amorphous Si0.5Sm0.5O1.27N0.32 on GaN | r²SCAN with hybrid band edges (remark: a learned potential made the glass; this method failed a lab check: barrier for electrons; 4f levels left out) | electron barrier 2.065 eV